{"compound": "isolated Na atom on defective free-standing ML 1T-HfS2 (one V_S, upper S sublayer)", "method": "r²SCAN+rVV10", "remark": "this method missed its lab check; a site away from the opening is lower", "binding energy (at its deepest site, against the free atom, positive if bound) [eV]": 2.16, "energy relative to bulk Na (at its deepest site) [eV]": -1.03, "energy relative to an adatom on the pristine sheet (at its deepest site) [eV]": 0.24}
{"compound": "Rh adatom on a free-standing 1H-MoTe2 monolayer containing a single top-layer Te vacancy", "method": "r²SCAN+rVV10", "remark": "this method missed its lab check", "binding energy (at its deepest site, against the free atom, positive if bound) [eV]": 5.32, "energy relative to the free atom (at the transition state for passing through) [eV]": -2.70, "energy relative to bulk Rh (at its deepest site) [eV]": 0.47, "energy relative to bulk Rh (at the transition state for passing through) [eV]": 3.09, "energy relative to an adatom on the pristine sheet (at its deepest site) [eV]": -2.25, "energy relative to an adatom on the pristine sheet (at the transition state for passing through) [eV]": 0.37}
{"compound": "Ru adatom on a free-standing 1H-WS2 monolayer containing a single top-layer S vacancy", "method": "RPBE on r²SCAN+rVV10 geometries", "remark": "the same calculation in r2SCAN+rVV10 missed its lab check", "binding energy (at its deepest site, against the free atom, positive if bound) [eV]": 3.93, "energy relative to the free atom (at the transition state for passing through) [eV]": 1.02, "energy relative to an adatom on the pristine sheet (at its deepest site) [eV]": -2.00, "energy relative to an adatom on the pristine sheet (at the transition state for passing through) [eV]": 2.95}
{"compound": "copper (Cu)", "space_group": "Fm-3m, no. 225", "system": "Mo_Cu–P_Cu defect pair, 108-atom host supercell", "method": "RPBE on rescaled r²SCAN geometries", "remark": "the same calculation in r2SCAN missed its lab check on indium's pairs in Cu and Ag", "binding energy (of the most stable configuration found, positive if they attract) [eV]": 0.466}
{"compound": "iridium (Ir)", "space_group": "Fm-3m, no. 225", "system": "interstitial-interstitial C–N complex, 108-site cell, d(C–N) = 3.36 Å, 1 host neighbor in common, CN(C–Ir) = 6, CN(N–Ir) = 4", "method": "PBEsol on rescaled r²SCAN geometries", "remark": "not checked against measurements; may not be converged with the cell's size", "binding energy (positive if they attract) [eV]": -0.207}
{"compound": "Ti on free-standing divacancy graphene", "method": "HSE06+rVV10 on r²SCAN+rVV10 geometries", "remark": "the same calculation in r2SCAN+rVV10 missed its lab check", "binding energy (at its deepest site, against the free atom, positive if bound) [eV]": 7.09, "energy relative to the free atom (at the transition state for passing through) [eV]": -5.92, "energy relative to an adatom on the pristine sheet (at its deepest site) [eV]": -5.75, "energy relative to an adatom on the pristine sheet (at the transition state for passing through) [eV]": -4.58}
{"compound": "Zr (single atom) / free-standing pristine 1L 1T-TiS2", "method": "HSE06+rVV10 on r²SCAN+rVV10 geometries", "remark": "the same calculation in r2SCAN+rVV10 missed its lab check", "binding energy (at its deepest site, against the free atom, positive if bound) [eV]": 6.17, "energy relative to the free atom (at the transition state for passing through) [eV]": -4.97}
{"compound": "one Mo atom on suspended single-layer h-BN with a 21.8° tilt GB made of 5-7 rings, B-B bonded", "method": "r²SCAN+rVV10", "remark": "this method missed its lab check", "binding energy (at its deepest site, against the free atom, positive if bound) [eV]": 0.66, "energy relative to the free atom (at the transition state for passing through) [eV]": 2.50, "energy relative to bulk Mo (at its deepest site) [eV]": 5.34, "energy relative to bulk Mo (at the transition state for passing through) [eV]": 8.49, "energy relative to an adatom on the pristine sheet (at its deepest site) [eV]": -0.41, "energy relative to an adatom on the pristine sheet (at the transition state for passing through) [eV]": 2.75}
{"compound": "Cu adatom on a free-standing 1H-NbS2 monolayer containing a single top-layer S vacancy", "method": "RPBE on rev-vdW-DF2 geometries", "remark": "the same calculation in r2SCAN+rVV10 missed its lab check", "binding energy (at its deepest site, against the free atom, positive if bound) [eV]": 2.37, "energy relative to the free atom (at the transition state for passing through) [eV]": -0.20, "energy relative to an adatom on the pristine sheet (at its deepest site) [eV]": 0.29, "energy relative to an adatom on the pristine sheet (at the transition state for passing through) [eV]": 2.47}
{"compound": "one W atom on free-standing pristine monolayer 1H-MoTe2", "method": "r²SCAN+rVV10", "remark": "this method missed its lab check", "binding energy (at its deepest site, against the free atom, positive if bound) [eV]": 5.65, "energy relative to the free atom (at the transition state for passing through) [eV]": -1.28, "energy relative to bulk W (at its deepest site) [eV]": 2.71, "energy relative to bulk W (at the transition state for passing through) [eV]": 7.08}
{"compound": "copper dialuminide (CuAl2)", "space_group": "I4/mcm, no. 140", "system": "interstitial-interstitial C–H complex, θ phase, 96-atom host supercell", "method": "PBEsol on rescaled r²SCAN geometries", "remark": "not checked against measurements", "binding energy (of the most stable configuration found, positive if they attract) [eV]": 0.135}
{"compound": "lone niobium atom on a free-standing one-layer 1H-WS2 membrane with a small pore of two neighbouring missing S columns", "method": "r²SCAN+rVV10", "remark": "this method missed its lab check", "binding energy (at its deepest site, against the free atom, positive if bound) [eV]": 5.84, "energy relative to the free atom (at the transition state for passing through) [eV]": -3.15, "energy relative to bulk Nb (at its deepest site) [eV]": 0.92, "energy relative to bulk Nb (at the transition state for passing through) [eV]": 3.61, "energy relative to an adatom on the pristine sheet (at its deepest site) [eV]": -3.78, "energy relative to an adatom on the pristine sheet (at the transition state for passing through) [eV]": -1.09}
{"compound": "Mn single atom on free-standing graphene with a V_C defect whose 3 nearest-neighbour atoms are substituted by N", "method": "r²SCAN+rVV10", "remark": "this method missed its lab check", "binding energy (at its deepest site, against the free atom, positive if bound) [eV]": 4.24, "energy relative to the free atom (at the transition state for passing through) [eV]": -1.78, "energy relative to bulk Mn (at its deepest site) [eV]": -0.79, "energy relative to bulk Mn (at the transition state for passing through) [eV]": 1.67, "energy relative to an adatom on the pristine sheet (at its deepest site) [eV]": -3.83, "energy relative to an adatom on the pristine sheet (at the transition state for passing through) [eV]": -1.37}
{"compound": "Pd single atom on free-standing graphene with a V_C defect whose 3 nearest-neighbour atoms are substituted by N", "method": "r²SCAN+rVV10", "remark": "this method missed its lab check", "binding energy (at its deepest site, against the free atom, positive if bound) [eV]": 2.97, "energy relative to the free atom (at the transition state for passing through) [eV]": -0.11, "energy relative to bulk Pd (at its deepest site) [eV]": 1.47, "energy relative to bulk Pd (at the transition state for passing through) [eV]": 4.33, "energy relative to an adatom on the pristine sheet (at its deepest site) [eV]": -1.46, "energy relative to an adatom on the pristine sheet (at the transition state for passing through) [eV]": 1.41}
{"compound": "Ga (single atom) / free-standing pristine 1L 1T-ZrS2", "method": "HSE06+rVV10 on r²SCAN+rVV10 geometries", "remark": "the same calculation in r2SCAN+rVV10 missed its lab check", "binding energy (at its deepest site, against the free atom, positive if bound) [eV]": 2.43}
{"compound": "Sc single atom on free-standing graphene with a V_C defect whose 3 nearest-neighbour atoms are substituted by N", "method": "HSE06+rVV10 on r²SCAN+rVV10 geometries", "remark": "the same calculation in r2SCAN+rVV10 missed its lab check; an electronic state is unsure", "binding energy (at its deepest site, against the free atom, positive if bound) [eV]": 5.97, "energy relative to an adatom on the pristine sheet (at its deepest site) [eV]": -4.77}
{"compound": "free-standing defect-free H-phase WSe2 monolayer with one Ru adatom, at 6% biaxial tensile strain", "method": "RPBE on r²SCAN+rVV10 geometries", "remark": "the same calculation in r2SCAN+rVV10 missed its lab check", "binding energy (at its deepest site, against the free atom, positive if bound) [eV]": 2.98, "energy relative to the free atom (at the transition state for passing through) [eV]": -1.86}
{"compound": "one K adatom on free-standing monolayer 1H-MoS2 with a 21.8° pentagon-heptagon tilt boundary containing Mo-Mo bonds", "method": "HSE06+rVV10 on r²SCAN+rVV10 geometries", "remark": "the same calculation in r2SCAN+rVV10 missed its lab check", "binding energy (at its deepest site, against the free atom, positive if bound) [eV]": 3.51, "energy relative to the free atom (at the transition state for passing through) [eV]": 3.95, "energy relative to an adatom on the pristine sheet (at its deepest site) [eV]": -1.59, "energy relative to an adatom on the pristine sheet (at the transition state for passing through) [eV]": 5.86}
{"compound": "one Al adatom on 6% biaxially tensile-strained free-standing monolayer 1H-MoS2 with two S vacancies, one on each face, as near as they can be", "method": "rev-vdW-DF2 on r²SCAN+rVV10 geometries", "remark": "the same calculation in r2SCAN+rVV10 missed its lab check", "binding energy (at its deepest site, against the free atom, positive if bound) [eV]": 4.03, "energy relative to the free atom (at the transition state for passing through) [eV]": -2.88, "energy relative to an adatom on the pristine sheet (at its deepest site) [eV]": -1.72, "energy relative to an adatom on the pristine sheet (at the transition state for passing through) [eV]": -0.57}
{"compound": "Ni adatom on a free-standing 1H-WSe2 monolayer containing a single top-layer Se vacancy", "method": "r²SCAN+rVV10", "remark": "this method missed its lab check", "binding energy (at its deepest site, against the free atom, positive if bound) [eV]": 4.34, "energy relative to bulk Ni (at its deepest site) [eV]": 0.51, "energy relative to an adatom on the pristine sheet (at its deepest site) [eV]": -1.74}
{"compound": "Na (single atom) / free-standing pristine 1L 1T-TiS2", "method": "RPBE on r²SCAN+rVV10 geometries", "remark": "the same calculation in r2SCAN+rVV10 missed its lab check", "binding energy (at its deepest site, against the free atom, positive if bound) [eV]": 2.59, "energy relative to the free atom (at the transition state for passing through) [eV]": 1.56}
{"compound": "Ag on free-standing 1L h-BN with a V_B under +2% biaxial strain (tensile)", "method": "RPBE on r²SCAN+rVV10 geometries", "remark": "the same calculation in r2SCAN+rVV10 missed its lab check", "binding energy (at its deepest site, against the free atom, positive if bound) [eV]": 2.89, "energy relative to the free atom (at the transition state for passing through) [eV]": -1.71, "energy relative to an adatom on the pristine sheet (at its deepest site) [eV]": -3.10, "energy relative to an adatom on the pristine sheet (at the transition state for passing through) [eV]": -1.92}
{"compound": "Al", "space_group": "Fm-3m", "system": "F-N pair (F off-centre on a vacant Al site and interstitial N), 108-site supercell, 2.46 Å apart, sharing 2 host neighbours, F beside 3 Al, N beside 4 Al", "method": "r2SCAN meta-GGA", "remark": "not checked against measurements; may include binding to the vacancy beside F; the interaction reaches far, so further shells and periodic images may matter", "binding energy (positive if they attract) [eV]": 0.286}
{"compound": "K adatom on free-standing 1L 1H-TaS2 with one top-face S atom exchanged for O", "method": "RPBE on rev-vdW-DF2 geometries", "remark": "the same calculation in r2SCAN+rVV10 missed its lab check", "binding energy (at its deepest site, against the free atom, positive if bound) [eV]": 3.23, "energy relative to the free atom (at the transition state for passing through) [eV]": 4.64, "energy relative to an adatom on the pristine sheet (at its deepest site) [eV]": -0.24, "energy relative to an adatom on the pristine sheet (at the transition state for passing through) [eV]": 7.63}
{"compound": "single Cu atom on suspended single-layer GaSe with one V_Se in the top face", "method": "r²SCAN+rVV10", "remark": "this method missed its lab check", "binding energy (at its deepest site, against the free atom, positive if bound) [eV]": 3.41, "energy relative to the free atom (at the transition state for passing through) [eV]": -1.80, "energy relative to bulk Cu (at its deepest site) [eV]": 0.73, "energy relative to bulk Cu (at the transition state for passing through) [eV]": 2.33, "energy relative to an adatom on the pristine sheet (at its deepest site) [eV]": -2.31, "energy relative to an adatom on the pristine sheet (at the transition state for passing through) [eV]": -0.71}
{"compound": "Nb (single atom) / free-standing 1L h-BN with divacancy", "method": "HSE06+rVV10 on r²SCAN+rVV10 geometries", "remark": "the same calculation in r2SCAN+rVV10 missed its lab check", "binding energy (at its deepest site, against the free atom, positive if bound) [eV]": 9.36, "energy relative to the free atom (at the transition state for passing through) [eV]": -8.24, "energy relative to an adatom on the pristine sheet (at its deepest site) [eV]": -8.44, "energy relative to an adatom on the pristine sheet (at the transition state for passing through) [eV]": -7.32}
{"compound": "Ru (single atom) / free-standing 1L h-BN with divacancy", "method": "rev-vdW-DF2 on r²SCAN+rVV10 geometries", "remark": "the same calculation in r2SCAN+rVV10 missed its lab check", "binding energy (at its deepest site, against the free atom, positive if bound) [eV]": 8.69, "energy relative to an adatom on the pristine sheet (at its deepest site) [eV]": -7.54}
{"compound": "Li single atom on defective free-standing 1H-MoS2 monolayer with one missing Mo atom", "method": "RPBE on r²SCAN+rVV10 geometries", "remark": "the same calculation in r2SCAN+rVV10 missed its lab check", "binding energy (at its deepest site, against the free atom, positive if bound) [eV]": 3.97, "energy relative to the free atom (at the transition state for passing through) [eV]": -3.30, "energy relative to an adatom on the pristine sheet (at its deepest site) [eV]": -2.57, "energy relative to an adatom on the pristine sheet (at the transition state for passing through) [eV]": -1.89}
{"compound": "one Bi atom on free-standing monolayer 1T-ZrS2 with two S vacancies, one in each face and as close as they can be", "method": "rev-vdW-DF2 on r²SCAN+rVV10 geometries", "remark": "the same calculation in r2SCAN+rVV10 missed its lab check; may not be converged; the empty opening is metastable", "binding energy (at its deepest site, against the free atom, positive if bound) [eV]": 3.32, "energy relative to the free atom (at the transition state for passing through) [eV]": -1.67, "energy relative to an adatom on the pristine sheet (at its deepest site) [eV]": -2.29, "energy relative to an adatom on the pristine sheet (at the transition state for passing through) [eV]": -0.64}
{"compound": "single In atom on a freestanding h-BN sheet, one layer thick, with one N atom removed", "method": "HSE06+rVV10 on r²SCAN+rVV10 geometries", "remark": "the same calculation in r2SCAN+rVV10 missed its lab check", "binding energy (at its deepest site, against the free atom, positive if bound) [eV]": 1.84, "energy relative to the free atom (at the transition state for passing through) [eV]": 3.32, "energy relative to an adatom on the pristine sheet (at its deepest site) [eV]": -1.54, "energy relative to an adatom on the pristine sheet (at the transition state for passing through) [eV]": 3.62}
{"compound": "one Cu atom on a free-standing trigonal-prismatic (1H) WS2 monolayer lacking one S atom in the upper face and the S atom directly beneath it", "method": "HSE06+rVV10 on r²SCAN+rVV10 geometries", "remark": "the same calculation in r2SCAN+rVV10 missed its lab check", "binding energy (at its deepest site, against the free atom, positive if bound) [eV]": 2.69, "energy relative to the free atom (at the transition state for passing through) [eV]": 1.28, "energy relative to an adatom on the pristine sheet (at its deepest site) [eV]": -1.73, "energy relative to an adatom on the pristine sheet (at the transition state for passing through) [eV]": 2.24}
{"compound": "single Bi adatom on suspended single-layer 1H-MoS2 in which one vertical S pair is replaced by O", "method": "rev-vdW-DF2 on r²SCAN+rVV10 geometries", "remark": "the same calculation in r2SCAN+rVV10 missed its lab check", "binding energy (at its deepest site, against the free atom, positive if bound) [eV]": 0.49, "energy relative to the free atom (at the transition state for passing through) [eV]": 6.47, "energy relative to an adatom on the pristine sheet (at its deepest site) [eV]": -0.09, "energy relative to an adatom on the pristine sheet (at the transition state for passing through) [eV]": 6.87}